{"compound": "monoclinic BaSr₃Ag", "space_group": "P2₁/m, monoclinic", "method": "r²SCAN", "DOS at the Fermi level [per eV per atom]": 0.99}
{"compound": "hexagonal Y₅Te₃", "space_group": "P6₃/mcm, hexagonal", "method": "r2SCAN+rVV10", "DOS at the Fermi level [per eV per atom]": 0.51}